CaPS₃ (#148), isolated sheet, number of layers: 3 by HISS → theoretical minimum direct band gap 4.434 eV, directionally averaged hole effective mass (harmonic mean) 2.357 m₀
SrTl₂AsP (#1) by DFT (LDA) (remark: doubtful: it includes the strain energy of another functional's geometry) → ΔEf -0.43 eV/atom